An O atom (of a hydroxyl; neighbours In at 2.17 Å (which has 6 O), In at 2.27 Å (5 O), Zn at 2.34 Å (5 O); H at 0.986 Å; 0.99 Å from the defect) at interstitial H (charge -1; as a hydroxyl; nearest metals Ga at 2.4 Å, In at 2.6 Å, In at 2.7 Å, In at 2.7 Å and In at 3.2 Å) in amorphous In-Ga-Zn oxide (In:Ga:Zn = 10:1:1) was studied in LAK on r2SCAN geometries (remark: such values missed their lab check; a learned potential made the glass; metals trap two of the electrons, and in HSE06 such forms are almost never as stable as charge +1; includes a lasting rearrangement of the glass), where its electric quadrupole coupling constant C_Q of the O-17 nucleus equals -5.54 MHz and its asymmetry parameter of the nuclear quadrupole interaction equals 0.14.

Within ωB97M-V/C-PCM//B3LYP-D4, the aqueous cleavage of the Si-Si bond of Si(SiH3)(OH)2-SiH3 (a cluster model of silicon) by HF2⁻ (1 further explicit water, etchant at 1 mol/L, associative path) (remark: this method missed its lab check; with so few waters the barrier may be far off) is found to have a Gibbs free energy barrier at 25 °C (largest rise from the reactants or any preceding minimum) of 47.8 kJ mol⁻¹ and a log10 of the Eyring rate constant per bond (s⁻¹) at 25 °C and 1 M etchant of 4.4.

the aqueous conversion of [AsO2(C3H2O4)(OH)]²⁻ (tetrahedral, singlet, ligand bound by 1 carboxyl O) to [As(C3H2O4)(OH)5]²⁻ (octahedral, singlet, ligand bound by 1 carboxyl O) (balanced by liquid water; ligand, in any protonation state: malonate) was studied in PBE0-D3(BJ)/SMD//B3LYP-D4 with no outer waters (remark: not checked against measurements), where its standard free energy change ΔG° at 25 °C equals 23.5 kJ mol⁻¹.

Al-site Hf complexed with H in an interstitial position in sapphire (Al2O3) (in the q = -2 charge state) was studied in r²SCAN (remark: such values missed their lab check, which had only other elements), where its initial-state Al 2p core-level binding energy shift relative to the pristine crystal for an atom 1.8 Å from the defect center equals -0.93 eV, its initial-state Al 2p core-level binding energy shift relative to the pristine crystal for an atom 2.2 Å from the defect center equals -0.63 eV, its initial-state Al 2p core-level binding energy shift relative to the pristine crystal for an atom 2.3 Å from the defect center equals -2.04 eV, its initial-state Al 2p core-level binding energy shift relative to the pristine crystal for an atom 2.8 Å from the defect center equals -0.53 eV and its initial-state Al 2p core-level binding energy shift relative to the pristine crystal for an atom 3.2 Å from the defect center equals -0.55 eV.